First-principles data

Task: estimate the HSE06 result for CaSnSe2 (space group No. 123) (remark: doubtful: it includes the strain energy of another functional's geometry).
Answer: mixing energy relative to SnSe and CaSe in the Fm-3m structure 85.45 meV/atom